crystal  symmetry  system  measured  theory  result
monoclinic Hf6C5  C2/m  -  -  LDA  average volume per atom 13 Å³/atom
tetragonal AlSi2NbO8  I-4m2  -  -  GGA-PBEsol  calculated minimum direct band gap 3.498 eV
HfTaMo2  P4/mmm  -  -  GGA-PBEsol  ρ_0λ within the basal plane 5.103 10⁻¹⁶ Ω m²; ρλ along the c-axis 5.366 10⁻¹⁶ Ω m²
Bi2Te3  R-3m  +0.5% biaxial strain in the (0001) plane  unstrained Bi2Te3 (R-3m): smallest direct gap = 0.18 eV  LDA (VWN)  calculated minimum direct band gap 0.152 eV